Formula  Space group  Case  Functional  Remark  Ballistic conductance per unit width at E − EF = -0.2 eV [G₀/nm]  Ballistic conductance per unit width at E − EF = -0.1 eV [G₀/nm]  Ballistic conductance per unit width at E − EF = +0.1 eV [G₀/nm]  Ballistic conductance per unit width at E − EF = +0.2 eV [G₀/nm]
MoSi2  I4/mmm  free-standing 1.95 nm thick (001) film, 15 atomic layers, both faces Si-terminated and cut 1.29 Å above the next Mo layer, 300 K, current along [110]  PBEsol + non-self-consistent spin-orbit coupling on rescaled r2SCAN geometries  not checked against measurements  6.13  4.69  6.28  7.99
RuSi  Pm-3m  free-standing 0.73 nm thick (100) film, 5 atomic layers, both faces Si-terminated, 300 K, current along [011]  r2SCAN  not checked against measurements; magnetic here, unlike the bulk, perhaps spuriously  5.26  5.54  5.64  5.94